Computed values

| crystal | system | theory | remark | result |
|---|---|---|---|---|
| cubic NaCl-structured Ga0.75Sc0.25N with anion-site O (12.5% of anion sites) compensated by cation-site vacancies (4.17% of cation sites) | 0 GPa, Ga34Sc12N42O6 quasirandom supercell, single configuration | DFT-r2SCAN | the same calculation in HSE06 missed its lab check | theoretical band gap (counting any defect levels) 2.14 eV |
| O-deficient, Ba-doped monoclinic Hf0.5Zr0.5O2 (P21/c), 3.12% of cation sites holding Ba and 1.56% of O sites empty for charge neutrality | εxx = εyy = 0% referred to the polar phase's (001) plane, this phase's own lowest-energy orientation, one SQS realization, Zr16Hf15BaO63 | DFT-PBEsol | not checked against measurements | theoretical band gap (counting any defect levels) 3.73 eV |
| In/Cl co-substituted rutile TiO2 (2 Ti-site In and 2 O-site Cl per 8 f.u.) | lowest arrangement found, stress-free, space group Imma | DD-PBE0 on r2SCAN+rVV10 geometries | not checked against measurements | theoretical band gap 3.48 eV |
| polar orthorhombic (Pca21) Hf0.5Zr0.5O2 with Be on 3.12% of the cation sites and compensating vacancies on 1.56% of the O sites | stress-free, one quasi-random Zr16Hf15BeO63 cell | HSE06 on r2SCAN+rVV10 geometries | not checked against measurements | theoretical band gap (counting any defect levels) 5.44 eV |
| wurtzite CuI, 180° domain wall, (10-10) wall plane | (10-10) inversion domain boundary, IDB* structure, εxx = εyy = +3% with z ∥ c | r2SCAN+rVV10 | not checked against measurements; small changes of the gap are unreliable | theoretical band gap (of a single domain, on the supercell's k-mesh) 1.65 eV; theoretical band gap (with the walls, on the supercell's k-mesh) 1.64 eV; valence band edge relative to a single domain's -0.05 eV; conduction band edge relative to a single domain's -0.06 eV |
| O-deficient, Ga-doped monoclinic ZrO2 (P21/c), 6.25% of cation sites holding Ga and 1.56% of O sites empty for charge neutrality | εxx = εyy = -1% referred to the polar phase's (001) plane, this phase's own lowest-energy orientation, one SQS realization, Zr30Ga2O63 | DFT-PBEsol | not checked against measurements | theoretical band gap (counting any defect levels) 3.57 eV |
| zinc blende Al0.83Sc0.17N with Gd on 8.33% of the cation sites | stress-free, one quasi-random Al36Sc8Gd4N48 cell | HSE06 on r2SCAN+rVV10 geometries | this method missed its lab check; 4f levels left out | theoretical band gap (counting any defect levels) 4.01 eV |
| layered hexagonal phase of AlN with zirconium on 6.25% of the cation sites and a compensating cation-vacancy concentration of 2.08% of those sites, constrained to stay flat | 0 GPa, Al44Zr3N48 quasirandom supercell, single configuration | HSE06 on r2SCAN+rVV10 geometries | this method missed its lab check | theoretical band gap (counting any defect levels) 4.03 eV |
| antipolar orthorhombic (Pbca) ZrO2 with Sc on 6.25% of the cation sites and compensating vacancies on 1.56% of the O sites | clamped to the polar phase's (001) plane at +1% biaxial strain, in its own lowest orientation, one quasi-random Zr30Sc2O63 cell | DFT-PBEsol | not checked against measurements | theoretical band gap (counting any defect levels) 3.48 eV |
| single PtS2 sheet placed on a single polar sheet of CuInP2S6 | commensurate √3×√3/1×1 stack, 30° relative rotation, matching strain applied to the polar layer, its dipole moment directed away from PtS2, which faces its copper-free side | optB86b-vdW | not checked against measurements | theoretical band gap 1.38 eV |
| wurtzite GaN containing 16.7 at.% boron relative to total cations | (0001) thin film, -2% epitaxial strain, one Ga40B8N48 SQS supercell, lowest unconstrained path found for ferroelectric switching of 48 f.u. | HSE06 on r2SCAN+rVV10 geometries | - | theoretical band gap (at the transition state) 3.77 eV |
| Hf0.5Zr0.5O2, tetragonal, S.G. P42/nmc, 18.8% of cation sites occupied by Si | 0 GPa, Hf13Zr13Si6O64 quasirandom supercell, single configuration | DFT (LDA) | not checked against measurements; the tetragonal cell is distorted, and is tetragonal only on average | theoretical band gap (counting any defect levels) 3.76 eV |